Formula, Space group, System, Functional, Calculated electronic band gap [eV]
Ti3AsSe3, P63/m, "(0001) surface, 8.8 Å film", r2SCAN+SOC, 0.00